DFT results

LAK run on vanadyl phosphate [C2/c] finished: formation energy = -2.44 eV per atom; vs lab value: VPO5 (phase not stated): formation enthalpy -1658.5 kJ/mol, or -2.4556 eV/atom (298 K)
LDA run on MgPb3Sn2S6 [P3m1] (remark: doubtful: it includes the strain energy of another functional's geometry) finished: formation energy = -0.70 eV per atom
r²SCAN run on NaCdPS4 [I-4] finished: formation energy = -0.73 eV per atom
LDA run on NbAgGe2 [P4/nmm] finished: formation energy = -0.23 eV per atom